* monoclinic Ta10Nb (C2/m), (001) slab, 7.1 Å film: SG4 calculated band gap 0.00 eV
* tetragonal Ta2NbO6 (P42/mnm): r2SCAN DOS near E_F (about ±0.4 eV) 0.286 states/eV per atom
* tetragonal TaV2W3 (P4/mmm), niobium at the tungsten position (Nb_{W}) (next to 8 V and 6 W), 1 in 12: PET-MAD-S 1.6 (machine-learned potential) substitution energy 0.21 eV
* trigonal TaSn2S3Se3 (P3m1), bromine at the selenium position (BrSe) (site 1 of 3), 16.7% Br: r2SCAN+D3(BJ) a-axis length 3.648 Å, cell length c 18.41 Å, ⟨d⟩ from the doped site to its 3 NNs 2.917 Å, ΔV/V (per-atom volumes) 1.316 %